Simulation summary

Zn$_3$Rh$_2$La [P6/mmm, hexagonal] / DFT-PBEsol / lowest zone-center optical phonon frequency (negative if imaginary) 85.61 1/cm / phonon contribution to the basal-plane electrical resistivity at 300 K 26.14 μΩ cm / phonon contribution to the c-axis resistivity at 300 K 14.81 μΩ cm / λ 0.346 / electron mean free path λ (300 K) 6.871 nm